Q: What does PBE give for Nb$_2$CN (space group Pmmm) (+2.25% uniaxial strain along [010], other dimensions held)?
A: The density of states within about 0.4 eV of the Fermi level is 0.438 states/eV per atom, the energy relative to the unstrained cell is 8.404 meV/atom and the uniaxial stress, positive in tension is 10.75 GPa.

Task: estimate the GW (G0W0@PBE) result for ordered Ba$_{0.5}$Sr$_{0.5}$F$_2$ (space group P4/mmm).
Answer: computed band gap 9.57 eV

Q: What does PET-OMAD-S (machine-learned potential) give for ordered InP$_{0.75}$As$_{0.25}$ (space group R3m) (+1% biaxial strain in the (0001) plane)?
A: The energy relative to the unstrained cell is 2.015 meV/atom and the mean in-plane stress, positive in tension is 1.247 GPa.

Q: What does PBEsol give for InBP$_2$ (space group P$\bar{4}$m2) (+3% biaxial strain in the (001) plane)?
A: The computed smallest direct gap is 0.525 eV.

Q: What does PET-OMAD-S (machine-learned potential) give for rock-salt ZrP (at 2.5 GPa) (remark: without LO-TO splitting)?
A: The highest zone-center phonon frequency is 341 cm⁻¹.

Task: estimate the PBEsol result for ordered Mg$_{0.75}$Zn$_{0.25}$O (space group R$\bar{3}$m) (at 6 GPa).
Answer: volume 9.1 Å³ per atom

Q: What does r2SCAN give for AgCu3Ni2Sn2 (space group Amm2)?
A: The computed band gap is 0.00 eV.

Task: estimate the PET-OMat-S (machine-learned potential) result for FeSi2 (space group P4/mmm) (-1.5% uniaxial strain along [100]) (remark: without LO-TO splitting).
Answer: highest zone-center phonon frequency 535 cm⁻¹

Task: estimate the PBE result for Al$_2$LiNaO$_4$ (space group Pc) (+1% biaxial strain in the (100) plane).
Answer: lattice constant a 5.056 Å, lattice constant b 6.876 Å, lattice constant c 5.459 Å, density 2.588 g/cm³, mean distance to the nearest neighbour 1.859 Å and shortest distance from Al to its first shell of neighbours 1.750 Å

Q: What does PBEsol give for ScPtSb (space group F-43m) (on the lattice of ScNiSb)?
A: The bulk modulus is 226 GPa.

Q: What does r2SCAN give for MgHg4S5 (space group I-4m2)?
A: The shear modulus (Hill average) is 15.70 GPa, the Young's modulus (Hill average) is 43.24 GPa, the elastic constant C11 is 86.25 GPa, the elastic constant C12 is 38.19 GPa and the elastic constant C13 is 52.91 GPa.

Task: estimate the r2SCAN result for WGeSi$_2$O$_8$ (space group P3m1).
Answer: formation energy -2.13 eV per atom

Task: estimate the PBE+U result for Fe$_{17}$Eu$_2$B$_3$ (space group R$\bar{3}$m).
Answer: volume 12.8 Å³ per atom

Task: estimate the revPBE result for Au$_2$Sc (space group I4/mmm).
Answer: volume 18.9 Å³ per atom

Task: estimate the PBE result for HfSi$_5$N$_8$ (space group I$\bar{4}$).
Answer: computed smallest direct gap 3.345 eV

Q: What does PBE give for InMn$_5$Nd (space group C2/m)?
A: The volume is 16.5 Å³ per atom.

Q: What does revTPSS give for Sn3GeSi2N8 (space group Pm) (+3% biaxial strain in the (001) plane)?
A: The computed smallest direct gap is 1.296 eV.

Task: estimate the PET-OMat-S (machine-learned potential) result for Co$_3$IrRu$_3$ (space group P3m1).
Answer: bulk modulus 242 GPa

Task: estimate the PBEsol result for Al$_2$YScO$_6$ (space group P$\bar{3}$m1).
Answer: bulk modulus 195 GPa

Task: estimate the r2SCAN result for In$_2$ZnP$_2$I$_2$ (space group R3m) (remark: doubtful: it includes the strain energy of another functional's geometry).
Answer: formation energy -0.26 eV per atom

Task: estimate the r2SCAN result for IrCu2 (space group P-3m1).
Answer: density of states within about 0.2 eV of the Fermi level 0.702 states/eV per atom and mean Fermi velocity 4.195 10⁵ m/s

Task: estimate the LDA result for InB$_3$N$_3$As (space group Pmm2) (at 0.5 GPa).
Answer: volume 17.1 Å³ per atom

Task: estimate the PBE result for chalcopyrite AlCuSe$_2$.
Answer: hole mass (harmonic mean over directions) 0.337 m_e

Q: What does PBE give for AlScO$_3$ (space group R32) (remark: doubtful)?
A: The hole mass (harmonic mean over directions) is 1.753 m_e.

Q: What does GFN1-xTB (tight binding) give for ReMoW$_2$S$_8$ (space group P3m1) (at 2 GPa) (remark: doubtful: it relaxed to a cell whose proportions differ from the given one's by over 8%)?
A: The density of states within about 0.4 eV of the Fermi level is 0.221 states/eV per atom.

Q: What does r2SCAN give for Al$_5$Cu$_2$Ni$_2$Ir (space group Cm)?
A: The density of states within about 0.2 eV of the Fermi level is 0.344 states/eV per atom.

Q: What does PBE give for TaNbTiN3 (space group P-6m2) (+2% uniaxial strain along [11-20], other dimensions held)?
A: The mean distance to the nearest neighbour is 2.180 Å, the shortest distance from Ta to its first shell of neighbours is 2.178 Å and the longest distance from Ta to its first shell of neighbours is 2.231 Å.

Task: estimate the SevenNet-0 (machine-learned potential) result for hexagonal close-packed Ag.
Answer: lowest optical phonon at the zone centre (negative if imaginary) 59.07 cm⁻¹

Q: What does r2SCAN give for NiCoMn (space group P3m1) (+3% biaxial strain in the (0001) plane)?
A: The net magnetic moment is 1.89 μB per atom.

Q: What does r2SCAN give for BiSbSe$_3$ (space group R3m) (at 8 GPa)?
A: The lattice constant a is 3.958 Å, the lattice constant c is 26.37 Å, the density is 7.904 g/cm³, the mean distance to the nearest neighbour is 2.795 Å, the shortest distance from Se to its first shell of neighbours is 2.756 Å and the longest distance from Se to its first shell of neighbours is 2.902 Å.

Q: What does PBE give for TiZrMg$_2$S$_6$ (space group R3) (-3% uniaxial strain along [11-20], other dimensions held)?
A: The mean distance to the nearest neighbour is 2.451 Å, the shortest distance from Ti to its first shell of neighbours is 2.374 Å and the longest distance from Ti to its first shell of neighbours is 2.498 Å.

Task: estimate the PBEsol result for Bi$_2$AlPbLi (space group Pmmm).
Answer: volume 32.3 Å³ per atom